At the HSE06-D3(BJ)//r2SCAN+rVV10 level, the ligand transfer F* + BCl3 → Cl* + BFCl2, which hands Cl to a top Sn atom (originally bonded to 6 F) on (001) surface of SnF4 (in-plane supercell area: 1.65 nm2) (remark: not checked against measurements) shows a reactant adsorption energy before reaction (negative means binding) of -0.27 eV, an E_rxn, isolated reactants to isolated products of -0.97 eV, a reaction energy from the separated reactants to the adsorbed products, before desorption of -1.24 eV and a product desorption energy of 0.27 eV.
At the B2GP-PLYP-D3(BJ)//ωB97X-D3(BJ) level, the gas-phase electron-impact dissociative ionization e + CoH(CO)3 → Co(CO)3⁺ + H + 2e (remark: not checked against measurements) shows a thermochemical threshold E_th(0 K) of 10.46 eV.